Calculated properties

r2SCAN predicts that ZnS (space group F-43m) (in tension along [110], other stresses relaxed) has a minimum Zn–S distance at maximum stress among atoms that are neighbors in the unstrained crystal of 2.3 angstrom and a largest separation of initially neighbouring zinc and sulfur atoms at the highest stress reached of 2.60 angstrom.